{"formula": "a-InGaZnO₄ model prepared by cooling at 270 K/ps", "case": "O atom (neighbours Ga at 1.84 Å (which has 4 O), In at 2.07 Å (5 O), In at 2.17 Å (5 O)), quenched, defect-free, sample ID 1, 1 eV broadening applied, energy calibrant: measured ZnO peak", "xc": "r²SCAN with a full core hole", "remark": "such values missed their lab check; a learned potential made the glass", "E_onset (O K-edge, σ = 0.25 Mb) [eV]": 531.76, "centroid energy of the O K-edge absorption spectrum between 528 and 548 eV [eV]": 538.53, "1st peak energy in O K-XANES (of 4 peaks) [eV]": 533.4, "energy of the 2nd of 4 peaks in the O K-edge XANES [eV]": 535.7, "O K-edge XANES peak position (peak 3 of 4) [eV]": 540.7, "energy of the 4th of 4 peaks in the oxygen K-edge X-ray absorption spectrum [eV]": 544.2}